r2SCAN run on hexagonal aluminium nitride in P6_3mc, No. 186, wurtzite-type, sheared along [-12-10] on (10-10) with the remaining stresses relaxed to zero finished: energy increase ΔE relative to the unsheared crystal at 1.4% shear strain = 0.9 meV/atom, energy increase ΔE relative to the unsheared crystal at 3.5% shear strain = 5.4 meV/atom, energy increase ΔE relative to the unsheared crystal at 7% shear strain = 21.2 meV/atom, energy increase ΔE relative to the unsheared crystal at 10.5% shear strain = 46.6 meV/atom, energy increase ΔE relative to the unsheared crystal at 14% shear strain = 80.1 meV/atom, energy increase ΔE relative to the unsheared crystal at 17.5% shear strain = 120.0 meV/atom